trigonal PtNiSi (P3m1)
functional: DFT-PBEsol
DOS within ~0.2 eV of EF: 0.402 states/eV per atom
isotropic shear modulus μ (Hill approximation): 60.38 GPa
modulus of elasticity (Hill average): 163.6 GPa
elastic tensor component C11: 321.1 GPa
elastic tensor component C12: 177.0 GPa
elastic tensor component C13: 150.8 GPa

RhCu2Al (P4/mmm)
functional: hybrid DFT (HSE06)
DOS within ~0.2 eV of EF: 0.209 states/eV per atom
average band velocity magnitude at EF: 8.218 10⁵ m/s

tetragonal La4P3Se (I4/mmm), lattice parameters set to Y4P3Se values
functional: GAM
DOS within ~0.2 eV of EF: 0.269 states/eV per atom

trigonal CoNiCuSn2 (P3m1)
functional: OFR2
DOS within ~0.2 eV of EF: 0.566 states/eV per atom